DFT results

- MgZrPdCu (F-43m), (110) face, slab thickness = 6.8 Å: r2SCAN+SOC (remark: doubtful) density of states within about 0.2 eV of the Fermi level 0.575 states/eV per atom
- Ta2CN (Cmc21), (110) face, slab thickness = 12.4 Å: r2SCAN+SOC density of states within about 0.2 eV of the Fermi level 0.433 states/eV per atom
- Ir3PtAl4 (P4/mmm): HISS density of states within about 0.2 eV of the Fermi level 0.122 states/eV per atom
- Zr2Co2Sn, (100) film, about 11 Å thick (on the ordered crystal's own axes), with Mn for the outermost Co: HSE06 density of states within about 0.2 eV of the Fermi level 0.390 states/eV per atom, spin polarisation near the Fermi level 38.31 %, largest spin moment on one atom 4.315 μB